Calculated properties

Within PBEsol on HSE06 geometries, the O_N-C_N associate in c-BN (charge +1, spin 1/2, about C1 symmetry, nucleus: B with 3 N at 1.56 to 1.59 Å and 1 C at 1.57 Å, 1.57 Å from the atom with the most spin) is found to have a ¹¹B isotropic HFCC of -6.44 MHz, a ¹¹B anisotropic hyperfine constant b (A∥ = a + 2b) of 1.40 MHz, a CQ(¹¹B) of -1.28 MHz and an atomic spin population (Voronoi partitioning) of 0.006 electrons.